At the DFT-HSE06 level, a single oxygen vacancy near the interface between (100)-oriented orthorhombic Hf0.5Zr0.5O2 and the amorphous SiO2 beneath it (1.8 Å into the orthorhombic Hf0.5Zr0.5O2 layer from interface 1, coordinated by 2 Hf plus 1 Zr) (remark: one site in one model; shallow levels aren't counted; the defect moves or rebonds away from this site) shows a q_stable at E_F = E_VBM of orthorhombic Hf0.5Zr0.5O2 of 2 e and a preferred charge state with E_F at the bottom of the conduction band of orthorhombic Hf0.5Zr0.5O2 of -2 e.